Simulation summary

[r2SCAN + Landauer transport] Ti substituting for Co at the Σ3 (112)[1-10] symmetric tilt grain boundary in fluorite CoSi2, 2.89 solute atoms per nm² (remark: this method missed its lab check on pure metals' clean boundaries; may not be converged): specific resistance added to the clean boundary's = 0.23 fΩ m², specific resistance = 1.93 fΩ m², mean electron reflection probability = 61.1 %, Landauer conductance per area = 0.3160 ×10¹⁵ S/m²
[r2SCAN] V impurity at the coincidence-matched Cu(111)/Ta(110) (bcc) heterointerface, 0.78 nm² of interface per solute atom, supercell with 14:10 surface cells, rotation angle 10.2°, in-plane strains in Ta of 3.1% and -2.7% (remark: not checked against measurements; an idealized interface, with no sites tried inside the Ta; the conductor would break within itself first): free-surface segregation energy from a substitutional site in bulk Cu (negative if bound) (solute on the Cu fracture surface) = 0.00 eV
[LAK ΔSCF on r2SCAN geometries] amorphous InGaZnO4 (cooled at 3 K/ps), Zn atom (neighbours O at 2.00, 2.00, 2.19 and 2.28 Å; H at 1.59 Å; nearest metal Zn at 2.96 Å; 1.59 Å from the defect) at interstitial H (charge -1; as H on metal; nearest metals Zn at 1.6 Å, Ga at 1.7 Å, Zn at 3.0 Å, Ga at 3.2 Å and In at 3.3 Å) (remark: not checked against measurements; a learned potential made the glass; usually not the lowest form at this charge; without the cell's charged background, about 0.2 eV higher per unit of positive charge): core-level Zn 2p binding-energy shift (relative to its element's mean in the defect-free film) = 0.37 eV
[r2SCAN+rVV10] Ca-doped monoclinic ZrO2 (P21/c) with Ca on 6.25% of cation sites and charge-compensating vacancies on 3.12% of O sites, on a (001) polar-phase template at 0% epitaxial strain, in its own energetically favored orientation, one Zr30Ca2O62 quasirandom configuration (remark: not checked against measurements): theoretical band gap (counting any defect levels) = 3.84 eV